First-principles data

Task: estimate the GGA-PBEsol result for monoclinic Cr$_{3}$N$_{8}$Nb$_{2}$Ti$_{3}$ (Pm, no. 6).
Answer: enthalpy of formation -1.20 eV atom⁻¹

Task: estimate the GGA-PBEsol result for monoclinic Al$_{2}$BIn$_{3}$N$_{6}$ (Cm, no. 8).
Answer: theoretical density 5.703 g/cc, mean nearest-neighbour (NN) spacing 1.847 Å, unit-cell parameter a 11.84 Å, b-axis lattice constant 3.208 Å, lattice constant c 7.858 Å and lattice parameter β (conventional cell) 105.8 degrees

Task: estimate the PBE+D3(BJ) result for NaGaSSe (R3m).
Answer: lowest zone-center optical phonon frequency (negative if imaginary) -33.59 cm-1

Q: What does PET-OMat-S (machine-learned potential) give for hexagonal Co$_{2}$MoSb$_{4}$V (P$\bar{6}$m2, no. 187)?
A: The atomic volume is 18.5 Å³/atom.

Task: estimate the PET-OMat-S (machine-learned potential) result for TiAgCoAl (Pmmm).
Answer: enthalpy of formation -0.13 eV atom⁻¹

Task: estimate the GGA-PBEsol result for LiCd (Fd-3m) (on the lattice of LiAl).
Answer: lowest zone-center optical phonon frequency (negative if imaginary) 156.6 cm-1

Q: What does PET-OMat-S (machine-learned potential) give for rhombohedral BiLa$_{2}$Sb (R$\bar{3}$m, no. 166)?
A: The atomic volume is 36.0 Å³/atom.

Q: What does GGA-PBE give for orthorhombic NiPt$_{3}$Si$_{4}$ (Pmc2$_{1}$, no. 26) ((001) biaxial strain, ε = -0.75%)?
A: The atomic volume is 14.5 Å³/atom.

Task: estimate the GGA-PBEsol result for tetragonal Ba$_{2}$O$_{6}$PbRu (P4/mmm, no. 123) (+1.2% [100] uniaxial strain) (remark: doubtful).
Answer: DOS within ~0.2 eV of E$_{F}$ 0.189 states/eV per atom and spin polarization near the Fermi level -30.08 %

Task: estimate the MACE-MPA-0 (machine-learned potential) result for tetragonal CdPb$_{2}$Sn$_{3}$Te$_{6}$ (P4/mmm, no. 123) (-0.5% [110] uniaxial strain).
Answer: atomic volume 32.9 Å³/atom

Task: estimate the PBE+D4 result for a two-dimensional (2D) nanosheet of lithium bromide (ε$_{biax}$ = +1.6% in plane).
Answer: lowest zone-center optical phonon frequency (negative if imaginary) 62.24 cm-1

Task: estimate the PBE+U result for monoclinic Cr$_{3}$MnO$_{8}$Zn$_{2}$ (C2/m, no. 12).
Answer: enthalpy of formation -2.19 eV atom⁻¹

Q: What does GGA-PBE give for rock-salt scandium arsenide (Fm$\bar{3}$m, no. 225) (remark: without LO-TO splitting)?
A: The maximum zone-center phonon frequency (no LO-TO splitting) is 233 cm-1.

Task: estimate the PBE0@PBE result for trigonal lithium strontium orthosilicate (P3$_{1}$21, no. 152).
Answer: theoretical lowest direct bandgap 7.513 eV

Q: What does GGA-PBE give for tetragonal Au$_{2}$BaO$_{4}$ (I4$_{1}$/a, no. 88) (remark: doubtful)?
A: The m$_{h}$* (harmonic average over directions) is 2.215 m0.

Q: What does GGA-PBEsol give for InGaN2 (P4/mmm) (at 20 GPa) (remark: doubtful)?
A: The DOS within ~0.2 eV of E$_{F}$ is 0.071 states/eV per atom.